Calculated properties

Task: estimate the RPBE//rev-vdW-DF2 result for the reaction Al(CH3CH(CH3)O)Cl2* → Al(CH3CH(CH3)O)Cl* + Cl* on Al-terminated γ-TiAl(110) (remark: this method puts whole depositions too far uphill).
Answer: Δ_rE for separately adsorbed species 0.22 eV

Q: What does harmonic transition-state theory on rev-vdW-DF2 give for the reaction Ru(PhEt)(chd)* → Ru(cyclo[C(CHCH3)CHCHCHCHCH])(chd)* + H* on Ru(0001) precovered with 0.6 PhEt per nm² (1.59 nm² cell, PhEt: ethylbenzene, chd: 1,3-cyclohexadiene) (remark: this method missed its lab check on clean surfaces' barriers; any barrier to entering the layer is left out; may be too fast, as any rise to the separated fragments isn't counted)?
A: The log10 γ (reaction probability per gas-phase collision with the surface, no blocking by the layer, 300 °C) is 0.0.

Task: estimate the ωB97M-V without VV10//ωB97X-D3(BJ) result for gaseous SiH2(SMe) (name: dihydrido(methanethiolato)silicon).
Answer: μ 1.43 D

Task: estimate the rev-vdW-DF2 result for the band of the bend of SiH bonded to three Si (4 modes per cell) at the reacting site after the step N-H* + MoO2Cl2 → N-MoO2Cl* + HCl on (2×1)-reconstructed Si(100) surface with each dimer capped by one NH2 and one H and all NH2 on the same side of the row (cell covering 1.2 square nanometres) (remark: not checked against measurements; the product may have lower forms).
Answer: surface-normal component of the infrared intensity per cell 2.6 km/mol

Q: What does r²SCAN+rVV10 give for a free-standing (011) slab of monoclinic (P21/c) Hf0.5Zr0.5O2 with 8 cation layers (alternating Hf/Zr layers, coverage of 2 H2O per 38 Å² surface cell on each side) (remark: not checked against measurements; sensitive to the arrangement of H)?
A: The CN_eff (cation layer 1 from the higher-E_vac side) is 6.1, the CN_eff (cation layer 2 from the higher-E_vac side) is 6.7, the CN_eff (cation layer 3 from the higher-E_vac side) is 6.7, the CN_eff (cation layer 4 from the higher-E_vac side) is 6.7, the CN_eff (cation layer 5 from the higher-E_vac side) is 6.7 and the CN_eff (cation layer 6 from the higher-E_vac side) is 6.7.

Task: estimate the a collision-limit estimate on PBE0-D3(BJ) result for the gas-phase reaction ZnMe(Me-amd) → ZnMe + Me-amd (Me-amd: N,N'-dimethylacetamidinato) (remark: not checked against measurements).
Answer: log10 k_∞ (s⁻¹), upper bound, 200 °C -19.4, log10 k_∞ (s⁻¹), upper bound, 300 °C -12.8 and log10 k_∞ (s⁻¹), upper bound, 400 °C -8.2

Q: What does DFT (r2SCAN) give for the fcc Cu(111) / 4 atomic planes of fcc Rh(111) / fcc Cu(111) junction (bottom to top, strain up to 3.9%, close-packed rows parallel, leads aligned) (remark: this method missed its lab check; an idealized interface; it has moments that may be an artifact)?
A: The thermodynamic work of adhesion, Rh/upper Cu interface is 3.64 J/m2.

Q: What does DFT (r2SCAN) give for a suspended 0.8 nm diameter [111]-oriented nanowire of metallic rhodium in Fm-3m (longitudinal transport at 300 K, 24 atoms per period) (remark: not checked against measurements; magnetic here, unlike the bulk, perhaps spuriously; very sensitive to the Fermi level)?
A: The ballistic Landauer conductance is 3.43 G₀, the ballistic conductance per unit cross-sectional area is 0.530 ×10¹⁵ S/m², the ballistic conductance per unit area normalised by its bulk value is 0.240, the ratio of electrical conductivity to that of the bulk for a common constant relaxation time is 0.0811 and the majority-spin ballistic conductance fraction G_maj/(G_maj + G_min) is 69 %.

Task: estimate the DFT (r2SCAN) result for an extra bismuth atom in fluorosilicate glass (SiOF) with F content of 7% (energetically preferred site of each cell, arithmetic mean over cells) (remark: not checked against measurements; the glass is a bond-switching model).
Answer: (2+/1+) CTL above the VBM 1.61 eV, (1+/0) CTL above the VBM 3.11 eV and (0/1−) CTL above the VBM 5.81 eV

Task: estimate the scalar-relativistic r²SCAN result for an isolated Al⁰–Cd⁰ atom pair (lowest-lying state found, taken as positive with the positive pole at Cd).
Answer: electric dipole moment μ(r = 1.8 Å) 0.46 D, electric dipole moment μ(r = 2 Å) 0.64 D, electric dipole moment μ(r = 2.2 Å) 0.75 D, electric dipole moment μ(r = 2.4 Å) 0.78 D and electric dipole moment μ(r = 2.6 Å) 0.78 D

Q: What does r²SCAN+rVV10 give for graphene with an adsorbed Al_2 cluster (lowest-lying isomer found, unreacted with the support) (remark: this method missed its lab check)?
A: The −E_form per atom of the adsorbed cluster, relative to isolated adatoms (positive = stable) is 0.12 eV, the detachment energy of one atom to an isolated adatom is 0.23 eV, the formation energy per atom relative to the bulk metal is 2.61 eV and the average binding energy per atom of the supported cluster, free-atom reference (positive = bound) is 1.13 eV.

Q: What does transition-state theory on ωB97M-V//r²SCAN+rVV10 give for the reaction N-H* + HfCl4 → N-HfCl3* + HCl at a full inhibitor layer of 1,2,4-triazole (bound by triazole + NH2* → C2H2N3* + NH3; 3.4 per nm²), less one molecule per cell, on amorphous Si3N4 with 4.3×10¹⁴ cm⁻² NH2 and 4.3×10¹⁴ cm⁻² NH (in-plane cell area 1.16 nm², pressure of the gas 10 Pa) (remark: not checked against measurements; an unconfirmed saddle; its edge-sharing tetrahedra may be unusually reactive; one patch of a glass that a learned potential made; the slab has a lower form; with estimated vibrations)?
A: The base-10 logarithm of the per-site net rate in s⁻¹ at 150 °C, assuming no competing reactions is -16.4, the base-10 logarithm of the per-site net rate in s⁻¹ at 250 °C, assuming no competing reactions is -10.9 and the base-10 logarithm of the per-site net rate in s⁻¹ at 350 °C, assuming no competing reactions is -7.1.